Compound & Theory & Remark & Bond strength (BDE, 0 K) [eV] \\
\hline
dissociation of NClBr$_{2}$ into NBr$_{2}$ and Cl in the gas phase & PBE0-D3(BJ)//ωB97X-D3(BJ) & not checked against measurements & 1.51 \\
the gas-phase dissociation IrMe(CO)2 → IrMe(CO) + CO & B2GP-PLYP-D3(BJ)//ωB97X-D3(BJ) & not checked against measurements & 2.06 \\
gas-phase dissociation GeH2Et → GeHEt + H & CCSD(T)//ωB97X-D3(BJ) & not checked against measurements & 2.39 \\
the gas-phase dissociation GaMe2(NEtMe) → GaMe(NEtMe) + CH3 & B2GP-PLYP-D3(BJ)//ωB97X-D3(BJ) & not checked against measurements & 3.23 \\